[r2SCAN] Ca2YMgSe4 (space group P2/m): DOS at E_F = 0.26 per eV per atom
[r2SCAN] ScRh4Sn6 (space group I-42m): ω_p = 2.92 eV, root-mean-square Fermi velocity = 3.77 ×10⁵ m/s, resistivity–mean free path product (ρλ) = 23.7 ×10⁻¹⁶ Ω m², lowest free-carrier plasma energy = 2.88 eV, largest principal plasma frequency = 2.98 eV, ρλ product along the best axis = 22.7 ×10⁻¹⁶ Ω m²
[r2SCAN] CaPdO(AsO4) (space group No. 2): average QTAIM charge of Ca = 1.66 e, average QTAIM charge of Pd = 1.29 e, average QTAIM charge of As = 2.79 e, average QTAIM charge of O = -1.15 e
[r2SCAN+rVV10] C12H6Br4 (space group No. 15): energy separation between the two highest valence bands = 0.00 eV
[r2SCAN+rVV10] CoInSn2Te (space group No. 123): ρλ along the worst axis = 110 ×10⁻¹⁶ Ω m²
[r2SCAN] K2Ag2PbF6 (space group No. 12): Pb-site V_zz = -11.2 ×10²¹ V/m², quadrupole asymmetry parameter for lead = 0.36
[HSE06] CrZrF6 (space group No. 139): theoretical smallest valence-to-conduction band separation at the same k-point = 3.81 eV
[r2SCAN] Ho2Ge2O7 pyrogermanate: formation enthalpy = -2.88 eV atom⁻¹
[r2SCAN] La2Y2Au3 (space group I213): cell volume per atom = 27.1 Å^3/atom
[r2SCAN] FeCoNiPt (space group Pmmm): theoretical fundamental gap including spin–orbit effects = 0.00 eV
[r2SCAN] Zr5SnSi2 (space group No. 140): unscreened Drude plasma frequency ħω_p = 2.29 eV, first (lowest) plasmon energy = 16.93 eV, absorptance averaged over the solar spectrum in the opaque limit = 48 %, visible light transmission (VLT) through a 10 nm film = 28 %, width of the hyperbolic frequency range = 0.00 eV, mean imaginary dielectric constant ε₂ due to interband transitions at wavelengths of 800 to 2500 nm = 34
[r2SCAN+rVV10] C32H24N2O14Rh2 (space group P-1): hole mass along the a-axis = 0.82 m_e
[r2SCAN] Y6RhAg5 (space group No. 65): CIE L* = 70, a* coordinate in CIELAB color space = 6, CIE b* = 8, colour coordinate C* (CIELAB) = 10
[r2SCAN + spin-orbit coupling] ScZr3Fe8 (space group No. 160): Sc orbital moment for magnetization along the c axis = -0.003 μB, orbital magnetic moment of scandium with spins along the a axis = -0.002 μB
[r2SCAN] La2Rh5Zn2In (space group No. 127): absorptive part of the interband relative permittivity at 0.5 eV = 64, absorptive part of the interband relative permittivity at 0.75 eV = 35, absorptive part of the interband relative permittivity at 1 eV = 22, absorptive part of the interband relative permittivity at 1.25 eV = 24, absorptive part of the interband relative permittivity at 1.5 eV = 25, absorptive part of the interband relative permittivity at 2 eV = 17
[r2SCAN] Sr2Cu2O5 (space group No. 46): stiffness coefficient c44 = 62.0 GPa, stiffness coefficient c55 = 47.1 GPa, stiffness coefficient c66 = 44.0 GPa
[r2SCAN+U+rVV10 shifted to the HSE06 gap] RbMgMoCl6 (space group No. 149): direct absorption edge (α = 1 μm⁻¹) = 4.16 eV, theoretical absorption threshold measured from the band-gap energy = 0.43 eV, direct absorption edge (α = 10 μm⁻¹) = 5.32 eV, 589 nm absorption coefficient due to k-conserving transitions = 0.00 per μm, theoretical maximum power conversion efficiency of a 0.5 μm thick solar cell from direct absorption = 0.0 %
[r2SCAN] LaNi2PN (space group Cmcm): La-site V_zz = 17.2 ×10²¹ V/m², quadrupole asymmetry parameter for lanthanum = 0.69, La quadrupolar coupling magnitude = 85.7 MHz, frequency of the uppermost La NQR line = 17.4 MHz, Ni-site V_zz = -4.13 ×10²¹ V/m², quadrupole asymmetry parameter for nickel = 0.66
[r2SCAN+rVV10] Cs3Na2I3Cl2 (space group I4/mmm): occupation n_5p per Cs atom = 6.0, occupied Cs 5p band centre relative to the VBM = -7.14 eV, occupation n_5p per I atom = 5.7, occupied I 5p band centre relative to the VBM = -0.62 eV, occupation n_3p per Cl atom = 5.8, occupied Cl 3p band centre relative to the VBM = -1.97 eV
[r2SCAN] ScZr2Cu2 (space group P4/mbm): 400–700 nm absorption cross section per volume of a sphere in water in the small-particle limit = 22 μm²/μm³, 700–1350 nm absorption cross section per volume of a sphere in water in the small-particle limit = 5.0 μm²/μm³
[r2SCAN] Cr2Ni6Pd (space group C2/m): N_3d(E_F) of Cr in states/(eV·Cr atom) = 0.96, N_3d(E_F) of Ni in states/(eV·Ni atom) = 1.11, N_4d(E_F) of Pd in states/(eV·Pd atom) = 0.46
[r2SCAN] NbMn2P12 (space group No. 15): modulus of rigidity = 117 GPa, Young modulus = 275 GPa, Poisson's coefficient ν = 0.17, crystal density = 4.25 g/cc, bulk modulus B = 139 GPa, universal anisotropy index A^U = 0.11
[r2SCAN+rVV10] Rb2AcNpSe4 (space group P2/m): formation enthalpy = -1.93 eV atom⁻¹
[r2SCAN] Sc4Rh3Ga (space group No. 123): formation enthalpy = -0.97 eV atom⁻¹